{"formula": "MgReCN", "sg": "P6_3mc", "xc": "r²SCAN+rVV10", "energy of formation [eV/atom]": -0.35}
{"formula": "AgSnF5 (silver tin fluoride)", "sg": "C2/c", "xc": "r²SCAN", "energy of formation [eV/atom]": -2.26}
{"formula": "Sc3Mg6ReAu8Sn9", "sg": "Imm2", "xc": "r²SCAN", "energy of formation [eV/atom]": -0.48}
{"formula": "KNaCaY2ZrSb2TeBr2", "sg": "P4/nmm", "xc": "LDA", "energy of formation [eV/atom]": -1.35}
{"formula": "Ti6RhGa", "sg": "P-6m2", "xc": "r²SCAN", "energy of formation [eV/atom]": -0.30}
{"formula": "RePd2 intermetallic", "sg": "P-3m1", "xc": "r²SCAN", "energy of formation [eV/atom]": 0.07}
{"formula": "Ti3Te2O12", "sg": "P312", "xc": "r²SCAN", "energy of formation [eV/atom]": -2.13}
{"formula": "ZnBeO2 (zinc beryllium oxide)", "sg": "Pmc2_1", "xc": "r²SCAN", "energy of formation [eV/atom]": -2.24}
{"formula": "ordered Hg0.2Cd0.8S", "sg": "R3m", "xc": "r²SCAN+rVV10", "energy of formation [eV/atom]": -0.67}
{"formula": "Hf3MoTe3O2F16", "sg": "C2", "xc": "r²SCAN+D4", "energy of formation [eV/atom]": -3.08}
{"formula": "niobium ditelluride", "sg": "P6_3/mmc", "xc": "r²SCAN+rVV10", "energy of formation [eV/atom]": -0.54}
{"formula": "Ni2IrPt2Cu9Ga2", "sg": "P2/m", "xc": "r²SCAN+rVV10", "energy of formation [eV/atom]": -0.14}
{"formula": "scandium oxide", "sg": "R-3c", "xc": "r²SCAN", "energy of formation [eV/atom]": -3.82, "measured": "Sc2O3 (Ia-3): formation enthalpy -455.4 kcal/mol (298 K)"}
{"formula": "Cs3BiS4 (cesium bismuth sulfide)", "sg": "Pnma", "xc": "r²SCAN+rVV10", "energy of formation [eV/atom]": -1.02}
{"formula": "Hf2N2Te", "sg": "P42/nmc", "xc": "r²SCAN", "energy of formation [eV/atom]": -1.65}
{"formula": "KBa2BiI2 (potassium barium bismuth iodide)", "sg": "P-3m1", "xc": "r²SCANh", "energy of formation [eV/atom]": -1.68}